First-principles data

Within r2SCAN, monoclinic Ti$_{3}$TaSn$_{2}$C$_{3}$ (space group P2$_{1}$/m, No. 11) is found to have a magnetic moment per atom of 0.00 μB per atom.
Within r2SCAN+rVV10, monoclinic SnO(SeO$_{4}$) (space group C2/c, No. 15) is found to have a ρ of 4.70 g/cm3, an E$_{compound}$ − E$_{competing}$ phases of 78 meV/atom and a crystal binding energy relative to isolated atoms of 4.03 eV per atom.
monoclinic FrTi$_{3}$O$_{6}$ (space group P2$_{1}$/m, No. 11) was studied in r2SCAN (remark: the magnetic order is undecided), where its magnetic moment per atom equals 0.05 μB per atom.
Within r2SCAN, La2SnTe (space group R-3m) is found to have a bulk modulus K of 49 GPa.
orthorhombic K$_{2}$CaTaAs$_{3}$ (space group Pnma, No. 62) was studied in a learned potential, on slabs that it relaxed and DFT didn't, where its average surface energy of the equilibrium crystal shape from slabs relaxed with a machine-learned potential rather than DFT equals 0.37 J/m^2, its area fraction of the dominant facet family in the Wulff shape (MLIP-relaxed slabs, no DFT relaxation) equals 39 %, its flatness of the Wulff construction from slabs optimized with a machine-learned interatomic potential and not with DFT equals 1.7, its elongation of the equilibrium crystal shape from slabs relaxed with a machine-learned potential rather than DFT equals 1.74 and its equilibrium morphology sphericity (slabs optimised by ML potential, not by DFT) equals 0.82.
monoclinic NiHf$_{31}$O$_{64}$ (space group Cm, No. 8) was studied in r2SCAN, where its mean atomic volume equals 11.1 Å^3/atom.
Within r2SCAN+rVV10, Mg11CdZn12O24 (space group P-3m1) is found to have an electron effective mass for density of states calculations of 0.30 m₀, a hole density-of-states effective mass of 9.34 m₀, a minimum energy separation to the next conduction band for states near the CBM of 1.23 eV, a m*$_{e}$ along the lightest axis of 0.30 m₀, an electron effective mass in the heaviest direction of 0.31 m₀ and an energy of the lowest opposite-spin conduction state above the conduction band minimum of 0.00 eV.
Within r2SCAN, the (11$\bar{2}$0) face of hexagonal Ir$_{2}$SnTe (space group P$\bar{6}$m2, No. 187) is found to have a work function φ of 4.65 eV.
The (110) face of monoclinic NaLaTi$_{2}$O$_{6}$ (sodium lanthanum titanate) (space group C2/m, No. 12) was studied in r2SCAN, where its surface energy equals 1.14 J/m^2.
Within r2SCAN, the (101) face of tetragonal NaCu$_{2}$Si$_{2}$ (space group I4/mmm, No. 139) is found to have a work function φ of 3.25 eV.
Th2Ru2In (space group Cmmm) was studied in PBEsol, where its magnetic moment per atom equals 0.00 μB per atom.
Within r2SCAN+rVV10, triclinic MnZn$_{5}$In$_{11}$AlSn$_{6}$Sb$_{24}$ (space group P1, No. 1) is found to have a computed band gap of 0.22 eV.
Within r2SCAN+rVV10, the (111) face of half-Heusler TaFeSb (no spin) (remark: may be polar) is found to have a surface energy of 2.45 J/m^2.
Within r2SCAN+U, Y11W12O45(BO3) (space group Cm) is found to have a bulk modulus K of 138 GPa.
Within r2SCAN, trigonal Cu$_{7}$Se$_{4}$ (space group P$\bar{3}$m1, No. 164) is found to have a bulk modulus K of 33 GPa.
rhombohedral Li$_{3}$Ta$_{8}$Ir$_{8}$Al$_{3}$Sn$_{5}$ (space group R3m, No. 160) was studied in HSE06, where its Heyd–Scuseria–Ernzerhof (HSE06) bulk modulus B equals 200 GPa, its modulus of rigidity from HSE06 equals 98 GPa and its HSE06 Young's modulus equals 254 GPa.
Within r2SCAN, the (001) surface of Ti4Co2Au2Zn (space group I4/mmm) (slab: large) is found to have an adsorption energy E$_{ads}$ of H at the r2SCAN level of 0.02 eV, an energy of adsorption of OH (r²SCAN meta-GGA) of 0.07 eV and a r²SCAN adsorption energy difference ΔE_H − ΔE_OH of -0.06 eV.
The (310) face of cubic Zn$_{3}$BeTe$_{4}$ (space group P$\bar{4}$3m, No. 215) was studied in r2SCAN (remark: perhaps lowered by a distortion), where its surface energy equals 0.48 J/m^2.
Within r2SCAN, Hf7C6O2 (space group P-3m1) is found to have an enthalpy of formation of -1.55 eV per atom.
Within r2SCAN, monoclinic CaAg$_{4}$W$_{3}$O$_{12}$ (space group P2/c, No. 13) is found to have a computed minimum direct band gap of 2.06 eV.
Within r2SCAN, the (001) surface of Mg3Zn5Pt4O16 (space group Cmm2) (remark: may be polar) is found to have a surface energy of 1.63 J/m^2.
tetragonal Ti$_{4}$Ge$_{4}$Sb$_{3}$Te (space group P4/nmm, No. 129) was studied in r2SCAN+rVV10, where its ρ equals 7.07 g/cm3, its E$_{compound}$ − E$_{competing}$ phases equals -1 meV/atom, its crystal binding energy relative to isolated atoms equals 4.42 eV per atom and its electronic density of states at the Fermi level N(E$_{F}$) equals 0.35 per eV per atom.
Within r2SCAN+rVV10, hexagonal SrGe$_{2}$ (strontium digermanide) (space group P6$_{3}$mc, No. 186) is found to have a modulus of rigidity (G) of 37 GPa and a tensile modulus of 89 GPa.
Within r2SCAN+rVV10, orthorhombic CsTcO$_{4}$ (cesium pertechnetate) (space group Pbcn, No. 60) is found to have a magnetic moment per atom of 0.00 μB per atom.